## hexagonal NbCrGaC (11-20) (space group P63mc, No. 186), t_film = 6.0 Å
r2SCAN results
work function: 3.70 eV

## Rb2SrZn2Se4 (space group C2/m)
PBEsol results
hole mass (harmonic mean over directions): 0.750 m_e

## tetragonal Sc4CoCu3 (space group P4/mmm, No. 123), Zn incorporated on the Cu sublattice (site 1 of 2), site fraction 1/12
r²SCAN+rVV10 results
density of states within about 0.4 eV of the Fermi level: 0.644 states/eV per atom
spin polarisation near the Fermi level: 2.74 %
largest spin moment on one atom: 1.295 μB

## tetragonal CuGa2PS2 (space group I-4m2, No. 119)
r2SCAN results
bulk modulus: 86 GPa